| Compound | Method | Computed band gap E<sub>g</sub> [eV] | measured |
|---|---|---|---|
| β-SiC | GW (G₀W₀@PBE) | 2.13 | band gap 2.36 eV (3C, 300 K) |